DFT results

orthorhombic PtSi (Pnma), (010) surface, 5.4 Å film by PET-MAD-S 1.6 (machine-learned potential) -> surface energy 1.59 J m⁻²
CsAgF3 (I4/mcm, No. 140), (100) face, 12.6 Å thin film by r²SCAN -> surface energy 0.35 J m⁻²
L12 scandium trialuminide (Pm-3m, No. 221), (111) face, 7.1 Å thin film by r²SCAN (remark: doubtful: it includes the strain energy of another functional's geometry) -> surface energy 1.37 J m⁻²
NbReSi (P-62m), (10-10) surface, 17.9 Å film by MACE-MPA-0 (machine-learned potential) -> surface energy 2.60 J m⁻²
PbSnSe2 (R-3m, No. 166), (11-20) face, 4.3 Å thin film by GGA-PBEsol -> surface energy 0.25 J m⁻²
PdAg2 (Immm, No. 71), (001) face, 17.3 Å thin film by GGA-PBE -> surface energy 0.99 J m⁻²
Zr2Fe (I4/mcm), (101) surface, 10.4 Å film by BLYP (remark: doubtful: it includes the strain energy of another functional's geometry) -> surface energy 1.50 J m⁻²
NbWMo (Fmm2, No. 42), (010) face, 9.0 Å thin film by GGA-PBE (remark: doubtful: it includes the strain energy of another functional's geometry) -> surface energy 2.78 J m⁻²
Sc4AlN5 (I4/m), (110) surface, 14.7 Å film by GGA-PBEsol -> surface energy 2.17 J m⁻²
titanium dioxide (TiO2) (P6222, No. 180), (10-11) face, 7.8 Å thin film by r²SCAN (remark: doubtful: it includes the strain energy of another functional's geometry) -> surface energy 0.31 J m⁻² [experiment: TiO2 (rutile, P42/mnm): mean surface energy 2.2 J/m² (calorimetry)]
MnCo2Ni (Pmm2, No. 25), (110) face, 4.1 Å thin film by MEAM (force field) -> surface energy 1.63 J m⁻²
YAl3N4 (C2/m, No. 12), (100) face, 19.8 Å thin film by SCAN (remark: doubtful: it includes the strain energy of another functional's geometry) -> surface energy 2.11 J m⁻²
t-zirconia, (100) face, 3.6 Å thin film by GGA-PBE (remark: doubtful: it includes the strain energy of another functional's geometry) -> surface energy 0.77 J m⁻² [experiment: ZrO2 (tetragonal, P42/nmc): mean surface energy 0.9 J/m² (powder, nanostructure, surface enthalpy, nanocrystalline, area from XRD crystallite size, oxide melt solution calorimetry)]
Ga5P3As2 (I-4m2), (100) surface, 7.9 Å film by MACE-MPA-0+D3(BJ) (machine-learned potential) -> surface energy 0.91 J m⁻²
RuCoNi (P21/m), (001) surface, 12.3 Å film by RPBE (remark: doubtful: it includes the strain energy of another functional's geometry) -> surface energy 2.31 J m⁻²
bcc chromium, (111) face, 4.1 Å thin film by WC (remark: doubtful: it includes the strain energy of another functional's geometry) -> surface energy 3.66 J m⁻² [experiment: Cr (Im-3m): mean surface energy 2.3 J/m² (solid-vapor, at the melting point)]